Q: What does r²SCAN give for polar orthorhombic (Pca21) Hf0.5Zr0.5O2 with Ga on 6.25% of the cation sites and compensating vacancies on 1.56% of the O sites ((111) film at +1% biaxial strain, one quasi-random Hf15Zr15Ga2O63 cell, single domain, axis 1 the long one and 3 along the polarization as counted from fluorite) (remark: not checked against measurements)?
A: The elastic constant C11 is 283 GPa, the elastic constant C22 is 372 GPa, the elastic constant C33 is 385 GPa, the elastic constant C23 is 124 GPa, the elastic constant C13 is 81 GPa and the elastic constant C12 is 104 GPa.

Task: estimate the r2SCAN+rVV10 result for vacancy-compensated La-doped Pca2₁ HfO2, La on 6.25% of cation sites and vacancies on 1.56% of O sites ((001) layer strained biaxially by +1%, random alloy modelled by a single Hf30La2O63 SQS, no domain walls, long axis as 1 and polarization direction as 3, fluorite taken as the nonpolar reference) (remark: not checked against measurements).
Answer: elastic constant C11 315 GPa, elastic constant C22 366 GPa, elastic constant C33 361 GPa, elastic constant C23 117 GPa, elastic constant C13 93 GPa and elastic constant C12 113 GPa